Calculated properties

crystal & symmetry & system & method & remark & result \\
\hline
cubic NiSi$_{2}$ & Fm$\bar{3}$m, no. 225 & suspended (110)-oriented film, 1.71 nm in thickness,, number of atomic layers N = 9 & RPBE on rescaled r²SCAN geometries & not checked against measurements & energy ΔE above the bulk crystalline phase (T = 0 K) 0.094 eV per atom; excess energy normalized by the nominal surface area at 0 K 0.96 J/m2 \\
amorphous InGaZnO4 (cooled at 270 K/ps) & - & Zn atom (bonded to 4 O; 3.71 Å from the defect) at an O vacancy (charge 0; the missing O was bonded to 2 In and 1 Zn; nearest metals Zn at 1.7 Å, In at 1.8 Å, In at 2.3 Å, Ga at 3.2 Å and Ga at 3.2 Å) & HSE06 on r²SCAN geometries & such values missed their lab check; a learned potential made the glass & nuclear quadrupole coupling constant C_Q of ⁶⁷Zn 24.6 MHz \\
gas-phase reaction Si(CH3)3(OCH3) + SiH3NHSiH3 → Si(CH3)3(N(SiH3)2) + CH3OH & - & second reactant: a molecular model of an imide bridge; surface modeled: silicon nitride & ωB97X-D3(BJ) & - & ΔS‡(298 K, 1 bar) relative to separated reactants on the singlet surface -209.4 J/(mol K); zero-point energy of the singlet transition state relative to the separated reactants -1.7 kJ/mol \\
gaseous PbH2⁻ & - & doublet, anion of: lead dihydride & ωB97X-D3(BJ) & - & Hirshfeld atomic charge of Pb -0.56 e; q$_{Hirshfeld}$ per H atom -0.22 e; unpaired spin population on lead from Hirshfeld analysis 0.96; Hirshfeld spin population ρ$_{spin}$ of each H 0.02 \\
the reaction H2O* + I* → HI* + OH* on Ni-terminated δ-Ni2Si(100) (axes b < a < c) & - & - & RPBE//rev-vdW-DF2 & - & activation energy relative to the separately adsorbed reactants 1.38 eV \\
β-Si3N4(0001) with 6.0 NH2 and 6.0 NH per nm² & - & etch step (*N)2Si(OH)2 + HCOOH(g) → (*N)Si(OCHO)(OH)2 + *NH (HCOOH breaking the Si-N back bond; once the site has reacted with 1 H2O; the site also has a dative bond to *NH2), 1.50 nm² cell & RPBE//r²SCAN+rVV10 & r2SCAN+rVV10 missed its lab check on barriers & activation energy from the adsorbed state 3.34 eV; saddle-point energy relative to the separated reactants 3.07 eV; reverse barrier 3.50 eV \\
CF$_{3}$COOH on fluorinated α-Al$_{2}$O$_{3}$(0001), bridging F density 15.3 × 10¹⁴ cm⁻² & - & coverage 0.73 × 10¹⁴ cm⁻², molecular state & r²SCAN+rVV10 & - & shortest non-bonded adsorbate O to surface F distance 2.83 Å; largest Δr(C–F) upon adsorption 0.016 Å; largest Δr(C–O) upon adsorption -0.004 Å; largest Δr(O–H) upon adsorption 0.001 Å \\
the reaction SiFCH3* → CH3* + SiF* on Si-terminated Mo3Si(110) & - & - & harmonic transition-state theory on rev-vdW-DF2 & this method missed its lab check on barriers & log10 k$_{f}$(200 °C) in s⁻¹ 1.8; log10 k$_{f}$(300 °C) in s⁻¹ 3.6; log10 k$_{f}$(400 °C) in s⁻¹ 4.9; base-10 logarithm of the per-site reverse rate constant in s⁻¹ at 300 °C and unit coverages 4.4 \\